| compound | case | theory | remark | nuclear quadrupole coupling constant C_Q of ⁶⁷Zn [MHz] |
|---|---|---|---|---|
| amorphous InGaZnO4 generated with a cooling rate of 3 K/ps | Zn atom (bonded to 4 O at 1.89 to 2.04 Å), pristine, quenched model 4 | HSE06 on r²SCAN geometries | such values missed their lab check; a learned potential made the glass | 20.3 |